Calculated properties

(100) K$_{2}$CuO$_{2}$ surface [No. 139], t$_{film}$ = 7.7 Å by DFT-r2SCAN -> surface energy 0.45 J/m²
Li2O [Pnma], (010) surface, 6.2 Å film by DFT-PBEsol -> surface energy 0.82 J/m²
(10$\bar{1}$0) ScZrIn surface [No. 194], t$_{film}$ = 17.3 Å by HSEsol+SOC (remark: doubtful: it includes the strain energy of another functional's geometry) -> surface energy 1.51 J/m²
SrPtAs [P-6m2], (11-20) surface, 6.4 Å film by DFT-PBEsol -> surface energy 1.08 J/m²
Pt3AgGa2 [P4/mmm], (110) surface, 4.0 Å film by DFT-r2SCAN -> surface energy 1.23 J/m²
(10$\bar{1}$0) Ti$_{6}$CuGa$_{2}$ surface [No. 189], t$_{film}$ = 6.3 Å by DFT-r2SCAN -> surface energy 2.19 J/m²
Lu5Ir2 [C2/c], (001) surface, 10.4 Å film by vdW-DF2 (remark: doubtful: it includes the strain energy of another functional's geometry) -> surface energy 1.05 J/m²
(110) TiRh$_{8}$ surface [No. 139], t$_{film}$ = 17.1 Å by DFT-r2SCAN -> surface energy 2.42 J/m²
(110) SrAsH surface [No. 11], t$_{film}$ = 9.5 Å by DFT-r2SCAN -> surface energy 0.37 J/m²
(110) ZrPdIn$_{2}$ surface [No. 123], t$_{film}$ = 6.8 Å by HISS (remark: doubtful: it includes the strain energy of another functional's geometry) -> surface energy 1.35 J/m²
(100) Cs$_{3}$AuGe$_{4}$ surface [No. 59], t$_{film}$ = 14.2 Å by HISS (remark: doubtful: it includes the strain energy of another functional's geometry) -> surface energy 0.27 J/m²
(100) LaO$_{2}$ surface [No. 2], t$_{film}$ = 8.8 Å by SevenNet-l3i5 (machine-learned potential) -> surface energy 0.55 J/m²